DFT results

HSE predicts that SnGe4Se5 in C2/m, monoclinic has a theoretical band gap of 0.00 eV.